HSE06 hybrid DFT gives Pb2P2Se6 [R-3, #148] a theoretical smallest direct gap of 2.07 eV.
HSEsol predicts that WTlCsO4 [Pnma, #62] has a theoretical smallest direct gap of 5.11 eV, a theoretical E_g^SOC of 4.83 eV, a mass per unit volume of 6.40 g/cm3 and an energy relative to competing phases of 2 meV/atom.
HSE06 hybrid DFT gives Cd4CsAs3 [P4/mmm, #123] a theoretical smallest direct gap of 0.83 eV.
HSE06 hybrid DFT gives MgGe2F6 [P2_1/c, #14] a theoretical smallest direct gap of 6.05 eV.
r2SCANh gives LaInS3 [Pnma] a theoretical smallest direct gap of 2.09 eV, a mass per unit volume of 5.26 g/cm3 and an energy relative to competing phases of 24 meV/atom. When LaInS3 (orthorhombic, Pbam) is measured, the density is 4.71 g/cm³ (X-ray density).
HSE06 hybrid DFT predicts that HfZnN2 [Pna2_1, #33] has a theoretical smallest direct gap of 4.30 eV.
HSE06 hybrid DFT predicts that BeKP [P-6m2, #187] has a theoretical smallest direct gap of 2.07 eV.
HSE06 hybrid DFT gives AcLaCl6 [P-6, #174] a theoretical smallest direct gap of 6.03 eV.
DFT (PBE) predicts that BeB2CN4 [I-4, #82] has a theoretical smallest direct gap of 3.86 eV.
HSE06 hybrid DFT gives TiSbI3Cl4 [P-3, #147] a theoretical smallest direct gap of 2.36 eV.
HSE06 hybrid DFT predicts that Hg2PbI6 [C2/m, #12] has a theoretical smallest direct gap of 2.58 eV.
HSE06 hybrid DFT predicts that Sr2CdI6 [P-31m] has a theoretical smallest direct gap of 3.41 eV.
r2SCAN meta-GGA predicts that BiCaK [Pnma, #62] has a theoretical smallest direct gap of 1.44 eV.
DFT (PBE) gives 8H-SiC a theoretical smallest direct gap of 3.40 eV. In experiments on SiC (cubic, F-43m), the smallest direct gap is 6.0 eV (300 K).
HSE06 hybrid DFT gives Cu2KP [R-3m, #166] a theoretical smallest direct gap of 2.18 eV, a mass per unit volume of 3.16 g/cm3 and an energy relative to competing phases of 19 meV/atom.
HSE06 hybrid DFT gives Ba6Hf4O15H2 [P1, #1] a theoretical smallest direct gap of 4.80 eV, a mass per unit volume of 7.28 g/cm3 and an energy relative to competing phases of 30 meV/atom.
r2SCAN+U gives low-temperature 2H-MnBaO3 a theoretical smallest direct gap of 2.87 eV.
HSE06 hybrid DFT gives WLa2O6 [I-42m, #121] a theoretical smallest direct gap of 5.83 eV, a mass per unit volume of 6.20 g/cm3 and an energy relative to competing phases of 94 meV/atom.
r2SCAN+rVV10 gives ordered FrI0.6Br0.2Cl0.2 [P4mm, #99] a theoretical smallest direct gap of 4.09 eV.
DFT (PBE) gives K2SO4 [Cmcm, #63] a theoretical smallest direct gap of 4.99 eV.
HSE06 hybrid DFT predicts that KOH [P4/nmm, #129] has a theoretical smallest direct gap of 5.74 eV.
HSE06 hybrid DFT predicts that NaIO4 [P21212] has a theoretical smallest direct gap of 1.79 eV.
HSE06 hybrid DFT predicts that TlCu3S2 [C2/m] has a theoretical smallest direct gap of 1.36 eV.
HSE06 hybrid DFT gives Cu2SnS3 [Imm2] a theoretical smallest direct gap of 0.51 eV.